The (11-20) surface of BeZnO2 (P3m1) (7.4 Å film) was studied in PBE, where its surface formation energy equals 0.49 J/m^2.
Within PBEsol, the (010) surface of Li2HfO3 (C2/c) (13.4 Å film) is found to have a conduction band minimum below the vacuum level of 2.33 eV.
A (001)-oriented surface of low cristobalite (silica) (7.1 Å film) was studied in LDA, where its ionization potential equals 8.38 eV. In experiments on SiO2 (amorphous), the ionisation energy is 9.4 eV.
Sn2Pt2S3Se3Te2 (Pm) was studied in PBE (remark: doubtful: it includes the strain energy of another functional's geometry), where its mixing energy relative to Pt4S3Se3Te2 and Sn4S3Se3Te2 in the Pm structure equals -30.32 meV per atom.
PbAl2GeI2 (P3m1) was studied in LDA (VWN), where its calculated bandgap energy equals 0.00 eV.
Within PBEsol, GaInNSb (R3m) is found to have a V/N of 21.4 Å^3/atom.
In2B2AlSb5 (C222_1) was studied in PET-OMat-S (machine-learned potential), where its ΔH_f equals 0.25 eV per atom.
Neutral V_O in FeAgC2O6 (R-3) (30-atom cell) was studied in PBE (remark: not the ground state), where its average outward breathing displacement of the defect's nearest neighbours equals 0.410 Å and its displacement d_max of the most displaced host atom equals 0.609 Å.